{"formula": "YRhZnSi2", "sg": "#119", "xc": "r2SCAN", "mean Bader atomic volume of yttrium [Å³]": 14.9, "mean Bader atomic volume of rhodium [Å³]": 19.9, "mean Bader atomic volume of zinc [Å³]": 12.9, "mean Bader atomic volume of silicon [Å³]": 17.1}
{"formula": "Fr5AgPoO2", "sg": "P4/mmm", "xc": "r2SCAN+rVV10 shifted to the HSE06 gap", "calculated blueshift of the absorption onset from the bandgap [eV]": 0.97, "lowest photon energy with direct absorption coefficient α_dir ≥ 10 μm⁻¹ [eV]": 3.10, "α_dir(589 nm) [per μm]": 0.022, "ideal solar cell efficiency for a 0.5 μm thick absorber with direct absorption only [%]": 7.4}
{"formula": "Ta3Nb2W3", "sg": "Immm", "xc": "r2SCAN", "imaginary part of the interband dielectric function at 0.5 eV": 71, "imaginary part of the interband dielectric function at 0.75 eV": 48, "imaginary part of the interband dielectric function at 1 eV": 21, "imaginary part of the interband dielectric function at 1.25 eV": 17, "imaginary part of the interband dielectric function at 1.5 eV": 18, "imaginary part of the interband dielectric function at 2 eV": 21}
{"formula": "Al3Te4", "sg": "#166", "xc": "r2SCAN+rVV10", "elastic shear modulus [GPa]": 20.0, "Young's modulus of elasticity [GPa]": 50.7, "Poisson's ratio σ": 0.27, "density [g/cc]": 5.21, "incompressibility K [GPa]": 32.7, "elastic anisotropy index Aᵁ": 1.4}